First-principles data

* ZnHg$_{2}$Te$_{3}$ (Cc): PET-MAD-S 1.6 (machine-learned potential) elastic-constant Debye temperature T$_{D}$ 156.4 K
* GaAl$_{3}$In$_{4}$O$_{12}$ (R3): MACE-MPA-0 (machine-learned potential) elastic-constant Debye temperature T$_{D}$ 553.2 K
* NbTaS$_{8}$ (P422): SevenNet-l3i5 (machine-learned potential) elastic-constant Debye temperature T$_{D}$ 312.0 K
* Zr2GeSi3N8 (Pm): MACE-MPA-0 (machine-learned potential) elastic-constant Debye temperature T$_{D}$ 514.1 K
* Ga$_{7}$P$_{4}$Sb$_{3}$ (R3): DFT (PBE) elastic-constant Debye temperature T$_{D}$ 329.3 K, hole effective mass (harmonic mean over directions) 0.104 m0
* BeZn4Se5 (I-4m2): DFT (PBE) elastic-constant Debye temperature T$_{D}$ 292.3 K
* Au$_{3}$Co (Pm$\bar{3}$m): PET-OMat-S (machine-learned potential) (remark: not the ground state) elastic-constant Debye temperature T$_{D}$ 148.8 K
* Hg$_{3}$CdS$_{4}$ (P$\bar{4}$3m): PET-OMAD-S (machine-learned potential) elastic-constant Debye temperature T$_{D}$ 167.4 K
* Ge$_{7}$Si$_{3}$ (Imm2): PET-OMat-S (machine-learned potential) elastic-constant Debye temperature T$_{D}$ 387.9 K
* Pb6SeSTe4 (Cmmm, orthorhombic): GFN1-xTB (tight binding) elastic-constant Debye temperature T$_{D}$ 246.2 K
* Na$_{2}$HF (P4/mmm): PET-MAD-S 1.6 (machine-learned potential) elastic-constant Debye temperature T$_{D}$ 508.7 K
* ZnCdGeO$_{4}$ (Pmma): DFT (PBEsol) elastic-constant Debye temperature T$_{D}$ 454.5 K
* Ni$_{7}$Co$_{2}$Fe$_{3}$ (P2/m): MACE-MPA-0 (machine-learned potential) elastic-constant Debye temperature T$_{D}$ 505.0 K
* GaAl$_{2}$InO$_{6}$ (R3): MACE-MPA-0 (machine-learned potential) elastic-constant Debye temperature T$_{D}$ 637.3 K
* La2LuAlO6 (C2/m): SevenNet-0 (machine-learned potential) elastic-constant Debye temperature T$_{D}$ 387.7 K
* AlSc$_{2}$YN$_{4}$ (P2/m): DFT (PBEsol) elastic-constant Debye temperature T$_{D}$ 786.9 K